Cu3 K2 Na1 P2 (R3m)
functional: the Wannier-Mott model (on r2SCAN's masses and permittivity)
exciton binding energy in the hydrogenic Wannier model: 0.053 eV
a_exc (Wannier-Mott): 17.4 angstrom

Al4CO4 (aluminium tetraoxycarbide) (Cc)
functional: the Wannier-Mott model (on r2SCAN's masses and permittivity)
exciton binding energy in the hydrogenic Wannier model: 0.414 eV
a_exc (Wannier-Mott): 5.3 angstrom

MgS2 (Pa-3)
functional: the Wannier-Mott model (on r2SCAN's masses and permittivity)
exciton binding energy in the hydrogenic Wannier model: 0.290 eV
a_exc (Wannier-Mott): 4.8 angstrom